Calculated properties

| Compound | Space group | System | Theory | Remark | Result |
|---|---|---|---|---|---|
| Mg₂CdZnSe₄ | I4̄2m | (1 0 0) facet, 5.9-Å-thick slab | HSE | - | mean nearest-neighbour distance 2.387 Å; z_max − z_min of the slab's atomic positions 6.968 Å; minimum interatomic distance 2.275 Å |
| MnCo4Ga3 | Pmmm | neutral Ga-on-Mn antisite, 32-atom cell | GGA-PBEsol | - | DOS near E_F (about ±0.4 eV) 0.591 states/eV per atom; degree of spin polarisation around E_F 26.77 %; total magnetic moment per cell 14.03 μB; largest on-site spin moment 2.979 μB |
| BaSrAl₂ | Cmcm | (1 1 0) facet, 13.1-Å-thick slab | r2SCAN+rVV10 | - | E_vac − E_F 2.8 eV |
| MoTlOCl₄ | C2 | - | LDA | doubtful | average volume per atom 21 Å³/atom |
| Ga₅PAs₃Sb | R3m | - | B1WC | - | computed maximum gap around the Fermi energy 0.497 eV; computed HOMO-LUMO gap 0.497 eV |
| ScPtPd₂ | P4/mmm | neutral Sc vacancy (V_{Sc}), 32-atom cell, μ_i = μ_i(pure element) | HSE | doubtful: it includes the strain energy of another functional's geometry | ΔE_f 5.7 eV |
| anti-ReO3 copper(I) nitride | - | Si substitutional on N (Si_{N}), Si doping level: 11.1% | LDA | doubtful: the moment doesn't fit the electron count, so bands are partly filled on this k-mesh | total magnetic moment per cell 0.583 μB; largest on-site spin moment 0.210 μB |
| Ta6GaSb | Pm-3 | - | GGA-PBEsol | - | DOS near E_F (about ±0.4 eV) 0.971 states/eV per atom |
| MgInF₅ | C2/c | - | DD-RSH-CAM | - | computed maximum gap around the Fermi energy 11.73 eV; computed HOMO-LUMO gap 11.73 eV |
| LaNi₂SbC | Cmcm | - | HSE03 | - | average volume per atom 17 Å³/atom |
| Mg₂CdZn₃O₆ | Pm | neutral Cd self-interstitial (Cdᵢ), 24-atom cell, μ_i = μ_i(pure element) | r²SCAN | - | ΔE_f 3.6 eV |
| Nb2MoCo | P4/mmm | - | SevenNet-l3i5 (machine-learned potential) | - | elastic modulus C44 24.28 GPa; ν (Hill average) 0.444; polycrystalline longitudinal elastic wave velocity v_l 5.184 km/s; polycrystalline transverse sound velocity 1.649 km/s; elastic-constant Debye temperature T_D 221.6 K |
| Pb₃CdSSe₃ | - | atomically thin sheet | HLE17 | doubtful | E_vac − E_CBM 4.0 eV |
| CoCl3 | P-31m | sheet, 3 layers | rVV10 | - | cleavage energy E_cl 0.3 J/m² |
| TaCo₆Si₆ | P6/mmm | (101̄1) facet, 10.9-Å-thick slab | GGA-PBEsol | - | DOS near E_F (about ±0.2 eV) 0.640 states/eV per atom |
| Ca₃ZnAl₃Ge₂ | P6̄2m | (101̄0) facet, 12.1-Å-thick slab | r2SCAN+SOC | doubtful: it includes the strain energy of another functional's geometry | surface energy 0.9 J/m² |